A scandium atom occupying a hafnium lattice site neighboring a strontium atom occupying a hafnium lattice site in o-hafnium oxide in Pca2₁ (energetically preferred configuration in each charge state) was studied in DD-r2SCAN (remark: not checked against measurements), where its Ω_rel for q = -1 with E_F at the valence-band maximum equals 13.7 Å³, its V_rel (q = -1, E_F = CBM) equals 11.9 Å³, its biaxial strain coefficient of the formation energy ((001) plane, tensile strain positive) in charge state -1, Fermi energy at the valence-band maximum equals -197 meV/% and its ∂E_form/∂ε for [100] uniaxial loading with free lateral relaxation, tensile strain positive, charge -1, Fermi energy at the VBM equals -72 meV/%.